We ran DFT-PBEsol on InCrLi$_{2}$O$_{4}$ (space group C2/m, monoclinic) and found that its hole mass (harmonic mean over directions) is 3.165 m_e, its highest zone-centre vibration of the computed cell is 604.4 cm⁻¹ and its largest spin moment on one atom is 2.482 μB.
We ran MACE-MPA-0 (machine-learned potential) on GaAgNiSr (space group R3m, rhombohedral) (remark: without LO-TO splitting) and found that its highest zone-center phonon is 176 cm⁻¹.
We ran PET-OMat-S (machine-learned potential) on In$_{3}$Pd$_{2}$ (space group P$\bar{3}$m1, trigonal) ([11$\bar{2}$0] axis strained uniaxially by +2%) and found that its energy relative to the unstrained cell is 1.976 meV/atom and its uniaxial stress, positive in tension is 1.535 GPa.
We ran PET-OMat-S+D3(BJ) (machine-learned potential) on GaAl3As4 (space group P-43m) (+1.5% biaxial strain in the (001) plane) and found that its volume is 23.2 Å³ per atom.
When ZrSeTe (space group C2/m) (+1.6% uniaxial strain along [100]) is calculated with r2SCAN+rVV10, the volume is 28.9 Å³ per atom.
We ran DFT-HSE06 on Ga2AlNAs2 (space group Cm) (remark: doubtful) and found that its calculated band gap is 0.20 eV.
We ran DFT-r2SCAN on ZnCdSSe (space group P$\bar{4}$m2, tetragonal) and found that its volume is 23.9 Å³ per atom.
We ran DFT-PBEsol on zinc-blende SiGe and found that its volume is 21.2 Å³ per atom.
We ran B3LYP on Pd$_{2}$Ti$_{2}$GeSi (space group R3m, rhombohedral) and found that its elastic constant C33 is 246.3 GPa, its elastic constant C44 is 46.53 GPa, its Poisson's ratio (Hill average) is 0.331, its longitudinal speed of sound in a polycrystal is 5.710 km/s, its transverse speed of sound in a polycrystal is 2.871 km/s and its elastic Debye temperature is 369.9 K.
When ScAgSe2 (space group R3m) (+3% uniaxial strain along [0001], other dimensions held) is calculated with DFT-r2SCAN, the static dielectric constant is 18.5.
When GaAlNb$_{3}$Ta$_{5}$Ge$_{2}$ (space group P1, triclinic) is calculated with PET-MAD-S 1.6 (machine-learned potential), the formation energy is -0.36 eV per atom.
When GaInCu$_{2}$Te$_{4}$ (space group I$\bar{4}$2m, tetragonal) is calculated with PET-OMat-S (machine-learned potential), the elastic constant C44 is 28.89 GPa, the Poisson's ratio (Hill average) is 0.306, the longitudinal speed of sound in a polycrystal is 3.544 km/s, the transverse speed of sound in a polycrystal is 1.873 km/s and the elastic Debye temperature is 201.4 K.
We ran DFT-r2SCAN on InPdRuMg (space group F$\bar{4}$3m, cubic) (-2.4% equibiaxial strain in (111), other strain components zero) and found that its lowest optical phonon at the zone centre (negative if imaginary) is 169.9 cm⁻¹.
We ran r2SCAN+D3(BJ)-ATM on AlIn$_{3}$P$_{3}$As (space group Amm2, orthorhombic) ((010) in-plane biaxial strain of +2.4%) and found that its volume is 25.5 Å³ per atom.
When CaSrNBr (space group P6$_{3}$mc, hexagonal) (lattice fixed to that of SrCaNI) is calculated with G0W0+BSE, the binding energy of the lowest direct exciton is 0.437 eV.
We ran DFT-HSE06 on NaScTe2 (space group P-3m1) and found that its calculated smallest direct gap is 2.130 eV.
We ran DFT-HSE06 on Cu2CdGeS2Se2 (space group Fmm2) and found that its calculated smallest direct gap is 1.259 eV.
When AlGa$_{2}$Ir$_{3}$ (space group P4/mmm, tetragonal) (+1.5% equibiaxial strain in (001), other strain components zero) is calculated with DFT-r2SCAN, the lowest optical phonon at the zone centre (negative if imaginary) is 62.64 cm⁻¹.
When AlCuPtTa (space group F$\bar{4}$3m, cubic) is calculated with DFT (LDA), the volume is 14.5 Å³ per atom.
We ran DFT-HSE06 on antiperovskite InTi$_{3}$C and found that its calculated band gap is 0.00 eV.
When Al$_{2}$TiMo (space group P4/mmm, tetragonal) is calculated with DFT-HSE06 (remark: doubtful: differences from other cells or methods may come from unequal k-meshes, smearings or other settings), the lowest optical phonon at the zone centre (negative if imaginary) is 215.7 cm⁻¹.
When InB$_{4}$NAs$_{4}$ (space group R3m, rhombohedral) is calculated with GFN1-xTB (tight binding), the volume is 13.4 Å³ per atom.
When Ba2SeH2 (space group I4/mmm) (+1% biaxial strain in the (100) plane) is calculated with DFT-r2SCAN, the energy relative to the unstrained cell is 1.265 meV/atom and the mean in-plane stress, positive in tension is 0.824 GPa.
When TiZrTe$_{4}$ (space group P2/m, monoclinic) ((100) in-plane biaxial strain of -1.2%) is calculated with r2SCAN+rVV10 (remark: doubtful), the density of states within about 0.2 eV of the Fermi level is 0.302 states/eV per atom.